## Pd6Cu2Ge (P-62m), (10-10) surface, 12.5 Å film
WC results
electronic density of states near the Fermi level (within about 0.2 eV): 0.465 states/eV per atom

## Hf₃Se (Cmcm)
DFT-PBEsol results
electronic density of states near the Fermi level (within about 0.2 eV): 0.601 states/eV per atom
G_Hill: 52.62 GPa
VRH Young's modulus: 139.3 GPa
Poisson's ratio from the Hill-averaged bulk and shear moduli: 0.324
isotropic aggregate V_P: 3.923 km s⁻¹
polycrystalline transverse sound velocity: 2.003 km s⁻¹

## Nb₇Ir₆ (R-3m), (10-11) surface, 4.5 Å thick film
DFT (LDA) results
electronic density of states near the Fermi level (within about 0.2 eV): 1.456 states/eV per atom

## Fe₂Ga₃ (P-3m1), (0001) surface, 9.8 Å thick film
DFT-r2SCAN results
electronic density of states near the Fermi level (within about 0.2 eV): 0.566 states/eV per atom
spin polarization near E_F: 7.34 %
max. atomic spin moment m_s: 2.702 Bohr magnetons